Simulation summary

DFT-r2SCAN gives Rh2MnIn [P4/mmm, No. 123] a hyperbolic spectral bandwidth Δ(ħω) of 0.00 eV and a mean imaginary dielectric constant ε₂ due to interband transitions at wavelengths of 800 to 2500 nm of 25.
DFT-r2SCAN gives Ca3In2 [C2/c, No. 15] a hyperbolic spectral bandwidth Δ(ħω) of 0.00 eV and a mean imaginary dielectric constant ε₂ due to interband transitions at wavelengths of 800 to 2500 nm of 35.
DFT-r2SCAN gives Ta3Nb4Ru [P4/mmm, No. 123] a hyperbolic spectral bandwidth Δ(ħω) of 0.00 eV and a mean imaginary dielectric constant ε₂ due to interband transitions at wavelengths of 800 to 2500 nm of 44.
r²SCAN+rVV10 predicts that Ba2CaLaS4 [P2/m] has a hyperbolic spectral bandwidth Δ(ħω) of 0.00 eV and a mean imaginary dielectric constant ε₂ due to interband transitions at wavelengths of 800 to 2500 nm of 0.66.
r²SCAN+rVV10 predicts that BaPdAgSb2 [P4/nmm, No. 129] has a hyperbolic spectral bandwidth Δ(ħω) of 0.00 eV and a mean imaginary dielectric constant ε₂ due to interband transitions at wavelengths of 800 to 2500 nm of 28.
DFT-r2SCAN gives Ca2Ag4Al5 [Immm, No. 71] a hyperbolic spectral bandwidth Δ(ħω) of 0.00 eV and a mean imaginary dielectric constant ε₂ due to interband transitions at wavelengths of 800 to 2500 nm of 45.
DFT-r2SCAN gives V3Mo3Ru [P2_1/m, No. 11] a hyperbolic spectral bandwidth Δ(ħω) of 0.00 eV and a mean imaginary dielectric constant ε₂ due to interband transitions at wavelengths of 800 to 2500 nm of 51.
DFT-r2SCAN gives WNi9Sn2 [P4/mmm, No. 123] a hyperbolic spectral bandwidth Δ(ħω) of 0.00 eV and a mean imaginary dielectric constant ε₂ due to interband transitions at wavelengths of 800 to 2500 nm of 54.
DFT-r2SCAN predicts that ScIr3 [I4/mmm, No. 139] has a hyperbolic spectral bandwidth Δ(ħω) of 0.00 eV and a mean imaginary dielectric constant ε₂ due to interband transitions at wavelengths of 800 to 2500 nm of 59.
DFT-r2SCAN predicts that LaAu2Sn2 [P4/nmm, No. 129] has a hyperbolic spectral bandwidth Δ(ħω) of 0.00 eV and a mean imaginary dielectric constant ε₂ due to interband transitions at wavelengths of 800 to 2500 nm of 27.
DFT-r2SCAN gives YAu8In2 [C2/m] a hyperbolic spectral bandwidth Δ(ħω) of 0.00 eV and a mean imaginary dielectric constant ε₂ due to interband transitions at wavelengths of 800 to 2500 nm of 48.
DFT-r2SCAN gives NiPt3B2 [C2/m, No. 12] a hyperbolic spectral bandwidth Δ(ħω) of 0.00 eV and a mean imaginary dielectric constant ε₂ due to interband transitions at wavelengths of 800 to 2500 nm of 27.